In the lab, unstrained SiC (3C, F-43m) shows a smallest direct gap of 6.0 eV (298 K). With HSE06@PBE, we obtain for 6H-SiC in P6₃mc (+2% (0001) biaxial strain) a computed min. direct gap of 4.165 eV.
Calculations on Al₃P₂As in P3m1 (+1% strain along the [0001] axis, no transverse cell relaxation) with HSE06@PBE yield a computed min. direct gap of 3.232 eV.
With DFT (PBE), we obtain for Pt₃Fe₅ in Im3̄m a near-Fermi-level density of states (DOS, window half-width ≈ 0.2 eV) of 1.314 states/eV per atom, a spin polarization near EF of -77.56 % and a highest spin moment of any atom of 2.900 μ_B.
With DFT (PBEsol), we obtain for HfFe₂BaO₆ in R3 a highest spin moment of any atom of 3.548 μ_B.
In experiments on GaN (wurtzite, P63mc), the band gap is 3.4 eV (at Γ). Calculations on rock-salt GaN with RPBE yield a computed min. direct gap of 2.454 eV.
Calculations on SnKSb in P6₃mc with DFT (r2SCAN) yield an E_f of -0.4 eV per atom.
Calculations on FeNaN in P6₃mc (-0.5% (101̄0) biaxial strain) with DFT (PBEsol) yield a volume per atom of 12 Å^3/atom.
With MACE-MPA-0 (machine-learned potential), we obtain for Pd2AuNiGe2 in P-6m2 (remark: without LO-TO splitting) a highest phonon wavenumber at q = 0 (without LO–TO splitting) of 217 cm⁻¹.